Computed values

Zr2MoGe2 in P4/mbm, on the lattice of Zr2MoSi2; GGA-PBEsol; average DOS within approximately ±0.2 eV of the Fermi level 0.321 states/eV per atom
RuSr2BaSb2O6 in P3m1; GGA-PBEsol; volume per atom 16 Å^3/atom
TaSbRh6 in P4/mmm, -3.6% uniaxial strain along [110]; optB88-vdW; average DOS within approximately ±0.2 eV of the Fermi level 0.636 states/eV per atom
W7Mo in P4/mmm; TPSS; volume per atom 16 Å^3/atom
Rh5V4Nb in P4/mmm, under uniaxial strain of +1.2% in the [100] direction; r²SCAN; average DOS within approximately ±0.2 eV of the Fermi level 1.052 states/eV per atom; strain-induced change in total energy 2.029 meV/atom; σ_uniaxial (tensile > 0) 3.661 GPa
WNb2ZrC4 in R3m; PBEsol+DMFT; largest persistent d-electron local moment in the paramagnet 0.000 μB; largest instantaneous d-shell magnetic moment 1.652 μB; QP mass enhancement 1.032
Zn2SeTe in Cm; r²SCAN; D_calc 5.460 g/cm^3; mean nearest-neighbour distance 2.506 angstrom; lattice parameter a 7.206 angstrom; b-axis lattice constant 4.164 angstrom; c-axis lattice parameter 6.839 angstrom; β angle of the conventional unit cell 90.00 degrees
NiCo3Ta2Si6 in R3m; GGA-PBEsol; average DOS within approximately ±0.4 eV of the Fermi level 0.363 states/eV per atom
Ga4NiMn in P4/mmm; r²SCAN; D_calc 7.180 g/cm^3; mean nearest-neighbour distance 2.524 angstrom; lattice parameter a 2.798 angstrom; c-axis lattice parameter 11.60 angstrom; ⟨d⟩ from the Ga site to its 5 NNs 2.562 angstrom
Ti2AuAl in I4/mmm, on the lattice of Hf2AuAl; LDA; average DOS within approximately ±0.2 eV of the Fermi level 1.351 states/eV per atom; ⟨vF⟩ 2.679 10⁵ m/s; max. atomic spin moment ms 0.000 μB
SnCu3 in I4/mmm; GGA-PBEsol; average DOS within approximately ±0.2 eV of the Fermi level 0.246 states/eV per atom; ⟨vF⟩ 9.588 10⁵ m/s
SnHf3O2 in C2/m; r²SCAN; formation energy -1.6 eV per atom
Cs4Au2PBi in Amm2; WC; directionally averaged hole effective mass (harmonic mean) 0.901 m0
SnGa2Pd3Sr3 in Amm2; HSE; average DOS within approximately ±0.4 eV of the Fermi level 0.363 states/eV per atom
palladium dihydride in Fm-3m; HSE; GH 25.82 GPa; Young's modulus (Voigt–Reuss–Hill average) 73.65 GPa; isotropic Poisson ratio (VRH) 0.426; longitudinal sound velocity vl (polycrystalline) 4.909 km s⁻¹; transverse wave speed cT in a polycrystalline solid 1.759 km s⁻¹; θD^el 308.2 K
Pd5S in C2/m; HSE; volume per atom 15 Å^3/atom